Computed values

melt-quenched amorphous InGaZnO$_4$ (quench rate 270 K/ps), O atom (bonded to 2 In and 1 Ga; 3.74 Å from the defect) at an O vacancy holding two H (charge +2; as one H on metal and a hydroxyl; the missing O was bonded to 1 In, 1 Ga and 2 Zn; nearest metals Ga at 1.8 Å, Zn at 2.1 Å, In at 2.3 Å, Zn at 2.5 Å and Zn at 3.3 Å) by r2SCAN meta-GGA (remark: not checked against measurements; a learned potential made the glass; without the cell's charged background, about 0.2 eV higher per unit of positive charge; with the core hole its sign may differ) -> initial-state ΔBE(O 1s) vs. the O mean in the defect-free film 0.24 eV, O 1s binding energy shift in the initial-state approximation, relative to the same atom without the defect 0.03 eV